Computed values

- Y₃Mg₃PdCu₂ (P6̄2m, No. 189): r2SCAN meta-GGA reflectivity at 450 nm 46 %, reflectivity at 550 nm 69 %, reflectivity at 633 nm 66 %, reflectivity at 650 nm 65 %